First-principles data

compound & symmetry & case & theory & remark & result & experiment \\
\hline
B$_2$NP & P$\bar{4}$m2 & - & AFQMC & - & cohesive energy E$_c$ 5.527 eV/atom & - \\
rhombohedral sulphur & - & at p = 2 GPa & HSE06+BSE & - & binding energy E$_b$ of the lowest-energy direct exciton 0.483 eV; 589 nm refractive index with excitonic contributions included 2.681 & S (Fddd) at ambient pressure: refractive index = 2.038 (native sulphur) \\
SnNbZr & I4/mmm & +1% isotropic strain within the (110) plane & HSE06 & - & electronic DOS in a window of about ±0.2 eV centered on the Fermi energy 0.429 states/eV per atom; ΔE vs. the undeformed cell 4.363 meV per atom; mean in-plane stress σ$_∥$ (positive = tensile) 3.247 GPa & - \\
Zn8PdPt & P4/m & - & PBEsol & without LO-TO splitting & highest optical phonon frequency at Γ 205 1/cm & - \\